Simulation summary

compound & symmetry & case & method & remark & result \\
\hline
Ge dangling bond with three Ge back-bonds in the presence of added F, near the nitrided GeO$_2$/Ge(001) interface & - & at a depth of 0.9 Å in the Ge from interface 2 & r2SCAN & one site in one model; one charge is only metastable; a lower structure may be missing; the defect moves or rebonds away from this site; the same calculation in HSE06 missed its lab check & ε(0/-1) − E$_{VBM}$, Ge 2.35 eV \\
bare Ru(0001) surface & - & band of the symmetric C-H stretch of CH2 bonded to C and three Ru (one mode per cell) at the reacting site before the step ZnEt* → Zn* + Et* (earlier: ZnEt2 dissociates at its bond to Et), cell area 1.0 nm² & PBEsol & - & bond length averaged over the stretching bonds 1.186 angstrom \\
rutile SnO2 & P42/mnm & Cd on Sn's site, charge -1, spin 1/2, about C2h symmetry, nucleus: Sn with 6 O at 2.01 to 2.08 Å, 3.63 Å from the atom with the most spin, mean of 4 alike & HSE06 & - & Voronoi atomic spin population ρ -0.001 electrons; integrated s spin density inside the atomic PAW sphere -0.002 electrons; site-projected net spin of p character (PAW sphere) -0.001 electrons; d contribution to the site's PAW-sphere spin magnetisation 0.002 electrons \\
Ti_4 on clean rutile TiO$_2$(110) & - & lowest-energy flat-lying configuration & r2SCAN+rVV10 & its magnetic state differs between methods; depends on the slab's thickness & minimum Ti-Ti interatomic distance in the cluster 3.06 angstrom; minimum distance to surface O atoms 1.96 angstrom; cluster charge by Bader (QTAIM) partitioning 4.83 e; net Hirshfeld spin moment of the cluster 4.4 μB; cluster–substrate binding energy excluding the relaxation of the detached cluster (positive = bound) 15.62 eV \\
uncovered ($\bar{1}$11) face of HfO$_2$ in the monoclinic phase & - & one impact of a neutral 50 eV Ar atom, 75° off-normal incidence, trajectory 1.67 Å from Hf 0.9 Å beneath the top and 1.94 Å from O 0.4 Å beneath the top, 0 K substrate, depths referenced to the uppermost host atom, positive downward, negative above it & r2SCAN molecular dynamics & one trajectory, not a mean & instantaneous separation r between the projectile and its nearest neighbour at 0.8 fs 3.78 angstrom; instantaneous separation r between the projectile and its nearest neighbour at 5 fs 3.71 angstrom; instantaneous separation r between the projectile and its nearest neighbour at 9.2 fs 3.43 angstrom; instantaneous separation r between the projectile and its nearest neighbour at 13.4 fs 3.10 angstrom; instantaneous separation r between the projectile and its nearest neighbour at 17.6 fs 2.88 angstrom; instantaneous separation r between the projectile and its nearest neighbour at 21.7 fs 2.81 angstrom \\
Re & P6$_3$/mmc & C interstitial migration & PBEsol on rescaled r2SCAN geometries & the same calculation in r2SCAN missed its lab check on diffusivities & 3D migration energy barrier E$_m$ without zero-point correction 2.92 eV; migration energy E$_m$ for three-dimensional diffusion including r2SCAN ZPE 2.88 eV \\
reaction MoCl$_4$* + SiI$_3$* → MoCl$_3$* + SiClI$_3$* on Mo/Si-terminated tetragonal MoSi$_2$(110) & - & - & optB88-vdW//rev-vdW-DF2 & this method puts whole depositions too far uphill & reaction energy for separately adsorbed reactants and products 0.82 eV \\
wurtzite AlN & - & $\mathrm{O_{i}}$, net magnetization 1 μB (q = +1), 0 μB (q = 0) & HSE06 & the same atoms are lower as another defect; such values missed their lab check & ħΩ (charge +1, +1/0 configuration coordinate) 40 meV; relaxation energy in charge state 0, from the equilibrium geometry of charge state +1 1.34 eV; S$_{HR}$ in charge state 0, from the geometry of charge state +1 24; ħΩ (charge 0, +1/0 configuration coordinate) 52 meV; spectral width of the emission at T = 0 K (e⁻ capture, initial q = +1) 0.47 eV \\
Zn-doped zinc-blende BeO (50% of cations replaced) & - & zero pressure, one Be$_{24}$Zn$_{24}$O$_{48}$ SQS & r2SCAN+rVV10 & not checked against measurements & a lattice parameter 4.163 angstrom \\
gallium zinc oxide (amorphous, 5 Ga per 1 Zn) & - & O atom (bonded to 3 Ga; 2.43 Å from the defect) at interstitial H (charge +1; as a hydroxyl; nearest metals Ga at 2.4 Å, Ga at 2.4 Å, Ga at 2.8 Å, Ga at 3.0 Å and Ga at 3.1 Å) & r2SCAN & not checked against measurements; a learned potential made the glass; without the cell's charged background, about 0.2 eV higher per unit of positive charge; with the core hole its sign may differ & O 1s binding energy shift in the initial-state approximation, relative to the O mean in the pristine film -0.11 eV; initial-state ΔBE(O 1s) vs. the same atom without the defect 0.19 eV \\
reaction TiBr$_4$(a) + H(a) → TiBr$_3$(a) + HBr(a) on Si-terminated (111) C54-TiSi$_2$ precovered to 17.6 H per nm² & - & surface cell area 1.36 nm² & r2SCAN+rVV10//rev-vdW-DF2 & the same calculation in rev-vdW-DF2 missed its lab check on clean surfaces' barriers; the surface itself rearranges; an adsorbed state may be short-lived; the layer has a lower arrangement that the search missed; the barrier may be too high, as the path starts above the reactants' lowest state; the layer rearranges into a higher form than its reference, and a lower one may exist; the search may have missed a lower arrangement of the layer; may include a further rebuilding of the surface; the path's real top is probably higher; only an estimate, as no saddle converged & activation barrier from reactants adsorbed at infinite separation 2.48 eV \\
alpha-cristobalite SiO$_2$ (101) surface, single silanol coverage 4.9 /nm² & - & reaction O-Ti(C5H5)(NMe2)2* + O3 → O-Ti(NMe2)2(C5H5O3)* (oxidant's insertion; following O-H* + TiCp(NMe2)3 → O-Ti(C5H5)(NMe2)2* + HNMe2; the grafted Ti is bonded to one O of the surface), 1.63 nm² surface cell & r2SCAN+rVV10 & - & Bader charge of the reacting Ti atom at the transition state 2.03 e \\
β-Si$_3$N$_4$(0001) at 6.0 Si-H/nm² plus 6.0 NH/nm² & - & etch step (*N)2(*NH)SiH + HF(g) + H2O(g) → (*N)(*NH)SiHF + *NH + H2O(g) (HF breaking the Si-N back bond (to *N), with H2O as the proton's relay), 1.50 nm² surface cell & transition-state theory on HSE06-D3(BJ)//r2SCAN+rVV10 with a ωB97M-V cluster correction & r2SCAN+rVV10 missed its lab check on barriers & common logarithm of the rate coefficient in s⁻¹ for crossing the barrier from the adsorbed state at 25 °C -3.6; common logarithm of the rate coefficient in s⁻¹ for crossing the barrier from the adsorbed state at 250 °C 3.3; common logarithm of the rate coefficient in s⁻¹ for crossing the barrier from the adsorbed state at 600 °C 7.0 \\
AuAl$_2$ & Fm$\bar{3}$m & free-standing (100) slab, 2.9 nm thick,, 19 atomic planes, both outermost planes Al, [001] transport at 300 K & PBEsol + non-self-consistent spin-orbit coupling on rescaled r2SCAN geometries & not checked against measurements & G$_{ball}$/W 21.8 G₀/nm; G$_{ballistic}$/A 0.584 ×10¹⁵ S/m²; ballistic conductance per area normalized to the bulk value 0.883; fraction of bulk conductivity at the same constant scattering time 0.683 \\
amorphous In-Ga-Zn oxide (In:Ga:Zn = 1:4:1) & - & Zn atom (bonded to 4 O at 1.94 to 2.17 Å), defect-free, quenched sample 4 & r2SCAN with semicore states & such values missed their lab check; a learned potential made the glass & zinc-67 quadrupolar coupling C_Q 21.7 MHz \\
a-HfO$_2$/a-In$_3$GaZn$_2$O$_8$ stack & - & Zn atom (bonded to 3 O at 1.97 to 2.15 Å and 1 Ga at 2.48 Å; 1.6 Å from the defect's centre; 1.3 Å into the amorphous In3GaZn2O8 from the interface) at an O vacancy (charge 0; 0.5 Å into the amorphous In3GaZn2O8 from the interface) in a stack & HSE06 ΔSCF & atoms' shifts narrowly missed their lab check; one small model of the interface & Zn 2p core-level shift relative to the same atom in the defect-free structure 0.24 eV \\